- Cd3ZnS3Se (space group Amm2): PBE0 theoretical widest DOS gap near the Fermi level EF 2.454 eV, theoretical occupied-unoccupied gap 2.454 eV
- Ga3AlSe3S (space group P3m1), Te substitutional on Se (TeSe) (site 6 of 6), 1 out of 18: HSE06+D3(BJ) theoretical widest DOS gap near the Fermi level EF 1.778 eV, theoretical occupied-unoccupied gap 1.778 eV
- GaAl3P2As2 (space group Amm2), Sb substitutional on As (SbAs), 1 out of 8: HSE06 theoretical widest DOS gap near the Fermi level EF 1.730 eV, theoretical occupied-unoccupied gap 1.730 eV
- Cu3P2O8 (space group R3), Sn substitutional on P (SnP) (site 1 of 2), 1 out of 4: B1WC (remark: not the ground state) theoretical widest DOS gap near the Fermi level EF 1.123 eV, theoretical occupied-unoccupied gap 0.909 eV, net μ_spin per cell 3 Bohr magnetons, largest atomic spin magnetic moment 0.689 Bohr magnetons